First-principles data

* Sn(OH)3–OSn(OH)3 + H3O⁺(aq) (Sn–O acid hydrolysis, SnO2 cluster model), hydrolysis reaction, 4 additional explicit waters, etchant concentration 1 mol/L: ωB97M-V/SMD//B3LYP-D4 (remark: this method missed its lab check; includes the metal's uptake of water; the metal may hold too few waters; forms with a further bridge, which can be much lower, were left out) reactant complex (RC) electronic energy relative to infinitely separated reactants -197.2 kJ/mol, electronic energy of the transition state relative to the separated reactants (Sn-O breaks and 2 H transfers) -132.1 kJ/mol
* the aqueous oxidation of the Si-Si bond of SiH2(OH)-SiH3 (a cluster model of silicon) by H2O2 with NH3, 3 further explicit waters, etchant at 1 mol/L, its parts already together, multistep oxidation: ωB97M-V/SMD//B3LYP-D4 (remark: this method missed its lab check) reactant complex (RC) electronic energy relative to infinitely separated reactants -40.0 kJ/mol, E_elec rel. to isolated reactants (TS1, Si-O formation/H transfer) -11.5 kJ/mol, electronic energy of the adduct intermediate relative to the separated reactants -33.2 kJ/mol, electronic energy of the second transition state relative to the separated reactants, Si-O forms, Si-Si breaks, O-O breaks and H transfer -16.5 kJ/mol, product complex (PC) electronic energy relative to infinitely separated reactants -583.1 kJ/mol
* the aqueous cleavage of the Si-H bond of Si(SiH3)3-H (a cluster model of silicon) by HF2⁻, 2 further explicit waters, etchant at 1 mol/L, associative path: ωB97M-V/SMD//B3LYP-D4 (remark: this method missed its lab check) reactant complex (RC) electronic energy relative to infinitely separated reactants -17.7 kJ/mol, electronic energy of the first transition state (Si-F bond formation) relative to the separated reactants 23.7 kJ/mol, electronic energy of the adduct intermediate relative to the separated reactants 12.8 kJ/mol, relative electronic energy of TS2 (Si–H scission with H transfer, separated reactants = 0) 49.2 kJ/mol, product complex (PC) electronic energy relative to infinitely separated reactants -66.0 kJ/mol
* reaction of aqueous OH⁻ with Si(SiH3)3-Br (a cluster model of Si after halogen etching) that breaks the Si-Br bond, no further explicit waters, etchant at 1 mol/L, direct path with no adduct: ωB97M-V/SMD//B3LYP-D4 (remark: this method missed its lab check; with so few waters the separated reactants lie too high, so the etchant seems too reactive) reactant complex (RC) electronic energy relative to infinitely separated reactants -8.9 kJ/mol, product complex (PC) electronic energy relative to infinitely separated reactants -175.8 kJ/mol
* B-O hydrolysis step in the dissolution of borosilicate glass by liquid water (cluster model B(OH)2-OSi(OH)3), associative route in pure H₂O, 2 explicit waters in addition to the reactants: ωB97M-V/SMD//B3LYP-D4 (remark: this method missed its lab check) reactant complex (RC) electronic energy relative to infinitely separated reactants -45.3 kJ/mol, electronic energy of the first transition state (B-O bond formation) relative to the separated reactants -26.3 kJ/mol, electronic energy of the first intermediate (adduct) relative to the separated reactants -27.9 kJ/mol, TS2 electronic energy (3 × H transfer, vs. free reactants) 12.9 kJ/mol, electronic energy of the second intermediate (adduct) relative to the isolated reactants 0.9 kJ/mol, electronic energy of TS3 (H transfer) relative to the separated reactants 7.8 kJ/mol
* aqueous cleavage of the Si-B bond of SiH2(OH)-BH3⁻ (a cluster model of boron-doped silicon) by F⁻ with NH4⁺, direct reaction with 1 M pre-associated etchant without forming an adduct, 3 extra explicit solvent waters: ωB97M-V/SMD//B3LYP-D4 (remark: this method missed its lab check) reactant complex (RC) electronic energy relative to infinitely separated reactants -40.3 kJ/mol, electronic energy of the first transition state relative to the separated reactants (2 H transfers) 74.6 kJ/mol, electronic energy of the first intermediate relative to the separated reactants (with the bond whole) 3.8 kJ/mol, TS2 electronic energy (2 × H transfer, vs. free reactants) 25.7 kJ/mol, electronic energy of the second intermediate relative to the separated reactants (with the bond whole) -8.0 kJ/mol, electronic energy of the third transition state relative to the separated reactants (Si-F forms and Si-B breaks) 5.5 kJ/mol
* OH⁻-induced Si–O bond scission in Si(CH3)F2–OSiH3 (low-k OSG cluster model) in aqueous solution, associative pathway, 3 additional explicit waters, etchant concentration 1 mol/L: ωB97M-V/SMD//B3LYP-D4 (remark: this method missed its lab check) reactant complex (RC) electronic energy relative to infinitely separated reactants -24.0 kJ/mol, E_elec rel. to isolated reactants (TS1, Si-O formation/H transfer) -18.3 kJ/mol, electronic energy of the adduct intermediate relative to the separated reactants -109.1 kJ/mol, second-step (Si–O bond scission) transition-state electronic energy relative to the reactants at infinite separation -56.4 kJ/mol, product complex (PC) electronic energy relative to infinitely separated reactants -87.2 kJ/mol
* Hf(OH)3–OHf(OH)3 + H3O⁺(aq) (Hf–O acid hydrolysis, HfO2 cluster model), hydrolysis reaction, 4 additional explicit waters, etchant concentration 1 mol/L: ωB97M-V/SMD//B3LYP-D4 (remark: this method missed its lab check; includes the metal's uptake of water; the metal may hold too few waters; forms with a further bridge, which can be much lower, were left out) reactant complex (RC) electronic energy relative to infinitely separated reactants -224.7 kJ/mol, electronic energy change from isolated reactants to the transition state for hafnium–oxygen bond cleavage -162.0 kJ/mol, product complex (PC) electronic energy relative to infinitely separated reactants -189.6 kJ/mol
* HF-containing peracetic acid (aq) oxidation of the Ge-Si bond of GeH(SiH3)2-SiH3 (SiGe cluster model), one-step oxidation mechanism, with 3 additional explicit waters, etchant as a preformed complex at 1 M: ωB97M-V/SMD//B3LYP-D4 (remark: this method missed its lab check) reactant complex (RC) electronic energy relative to infinitely separated reactants -26.0 kJ/mol, electronic energy of the transition state relative to the separated reactants (Ge-O forms, Si-O forms, Ge-Si breaks, O-O breaks and 4 H transfers) 62.5 kJ/mol, product complex (PC) electronic energy relative to infinitely separated reactants -457.2 kJ/mol
* HF-induced splitting of Si(GeH3)3-OH (SiGe model cluster) at its Si–O bond with H3O⁺ as co-reactant under aqueous conditions, 3 more waters included explicitly, 1 mol dm⁻³ etchant with its components already associated, proceeds associatively: ωB97M-V/SMD//B3LYP-D4 (remark: this method missed its lab check) reactant complex (RC) electronic energy relative to infinitely separated reactants -45.0 kJ/mol, E_elec rel. to isolated reactants (TS1, Si-F formation/H transfer) -18.0 kJ/mol, electronic energy of the adduct intermediate relative to the separated reactants -35.4 kJ/mol, product complex (PC) electronic energy relative to infinitely separated reactants -64.1 kJ/mol
* the aqueous cleavage of the Ge-Ge bond of Ge(GeH3)(OH)2-GeH3 (a cluster model of germanium) by HF, 2 further explicit waters, etchant at 1 mol/L, direct path with no adduct: ωB97M-V/SMD//B3LYP-D4 (remark: this method missed its lab check) reactant complex (RC) electronic energy relative to infinitely separated reactants -37.7 kJ/mol, electronic energy of the first transition state relative to the separated reactants (Ge-F forms, Ge-Ge breaks and 2 H transfers) 87.4 kJ/mol, intermediate's electronic energy (after bond scission and attachment of a new group to the center) referenced to the reactants at infinite separation 70.7 kJ/mol, Eel(TS2, H transfer) − Eel(separated reactants) 71.3 kJ/mol, product complex (PC) electronic energy relative to infinitely separated reactants -52.5 kJ/mol
* Si–Si bond cleavage by water in the Si cluster model SiF3-SiH(SiH3)2 in the aqueous phase, associative route in pure H₂O, 3 explicit waters in addition to the reactants: ωB97M-V/SMD//B3LYP-D4 (remark: this method missed its lab check) reactant complex (RC) electronic energy relative to infinitely separated reactants -28.0 kJ/mol, electronic energy of the first transition state (Si-O bond formation) relative to the separated reactants -25.8 kJ/mol, electronic energy of the first intermediate (adduct) relative to the separated reactants -38.4 kJ/mol, TS2 electronic energy referenced to the free reactants (Si-O bond-forming step) -17.6 kJ/mol, electronic energy of the second intermediate (adduct) relative to the isolated reactants -36.1 kJ/mol, relative electronic energy of TS3 (Si–O scission with H transfer, separated reactants = 0) -18.8 kJ/mol